Calculated properties

crystal, theory, remark, insulator density [g/cm3], insulator ε_∞
a-Hf0.8Be0.2O1.8–Si interface, DFT-r2SCAN, a learned potential made the glass; this method failed its lab check, 8.361, 3.982
a-Al0.7Zr0.3O1.65–4H-SiC interface, DFT-r2SCAN, a learned potential made the glass, 3.708, 3.218
a-Hf0.6La0.4O1.31N0.33–GaN interface, DFT-r2SCAN, a learned potential made the glass, 7.930, 4.691
amorphous Ho0.9Ge0.1O1.55 on monolayer WSe2, DFT-r2SCAN, a learned potential made the glass; this method failed its lab check, 8.134, 3.714
amorphous Hf0.5Si0.5O1.71N0.19 on GaN, DFT-r2SCAN, a learned potential made the glass, 5.445, 3.186
a-Sr2Tb2O5–GaN interface, DFT-r2SCAN, a learned potential made the glass, 5.947, 3.486
amorphous Si0.8Sr0.2O1.8 on GaN, DFT-r2SCAN, a learned potential made the glass, 2.600, 2.250
amorphous In0.6Pr0.4O1.5 on 4H-SiC, DFT-r2SCAN, a learned potential made the glass, 6.510, 4.214
amorphous Si0.5Ta0.5O1.93N0.21 on GaN, DFT-r2SCAN, a learned potential made the glass, 4.773, 3.144
amorphous HfTiO4 on InAlAs2, DFT-r2SCAN, a learned potential made the glass; this method failed its lab check, 6.182, 4.397
a-Ga0.7Al0.3O1.09N0.27–GaN interface, DFT-r2SCAN, a learned potential made the glass, 4.457, 3.575
amorphous La0.7Al0.3O1.5 on Ge, DFT-r2SCAN, a learned potential made the glass; this method failed its lab check, 5.406, 3.782
a-Ta0.7Er0.3O2.2–4H-SiC interface, DFT-r2SCAN, a learned potential made the glass, 7.731, 3.921
a-Sn0.7Ta0.3O2.15–GaN interface, DFT-r2SCAN, a learned potential made the glass, 6.487, 3.886
a-Zn0.8Sr0.2O–GaN interface, DFT-r2SCAN, a learned potential made the glass, 5.082, 3.884
amorphous AlYO3 on GaAs, DFT-r2SCAN, a learned potential made the glass; this method failed its lab check, 4.063, 3.221
a-Zn0.6Y0.4O0.73N0.31–InGaSb2 interface, DFT-r2SCAN, a learned potential made the glass; this method failed its lab check, 5.229, 4.690
a-Ta2O5–Si3Ge interface, DFT-r2SCAN, a learned potential made the glass; this method failed its lab check, 6.855, 3.909
a-MgO–ML WSe2 interface, DFT-r2SCAN, a learned potential made the glass; this method failed its lab check, 2.906, 2.899
amorphous Mg0.9Al0.1O1.05 on monolayer MoS2, DFT-r2SCAN, a learned potential made the glass; this method failed its lab check, 2.874, 2.842
a-Mg0.6Zn0.4O–GaN interface, DFT-r2SCAN, a learned potential made the glass, 3.934, 3.354
amorphous Si2Ta2O9 on InGaP2, DFT-r2SCAN, a learned potential made the glass; this method failed its lab check, 4.570, 2.940
amorphous B0.7La0.3O1.09N0.27 on GaN, DFT-r2SCAN, a learned potential made the glass, 3.674, 3.085
a-Sn0.9La0.1O1.95–SiGe interface, DFT-r2SCAN, a learned potential made the glass; this method failed its lab check, 6.158, 3.995